Calculated properties

compound, case, functional, remark, areal density of contacts from the film's O to the electrode's Rh [per nm²], shortest length of contacts from the film's O to the electrode's Rh [Å], mean length of contacts from the film's O to the electrode's Rh [Å], areal density of contacts from the film's Zr to the electrode's Rh [per nm²], shortest length of contacts from the film's Zr to the electrode's Rh [Å], mean length of contacts from the film's Zr to the electrode's Rh [Å]
a shorted capacitor of polar (Pca21) Hf0.5Zr0.5O2 (111) between Rh(111) electrodes, "6 cation planes thick, ordered alloy, fcc Rh strained to fit the film, abrupt single-domain model, polarization counted from cubic fluorite, with 1/2 O removed for each outermost cation at its top interface, polarized away from the top interface, at the interface that the polarization points toward", r2SCAN+rVV10, not checked against measurements, 6.6, 2.01, 2.06, 17.7, 2.85, 3.34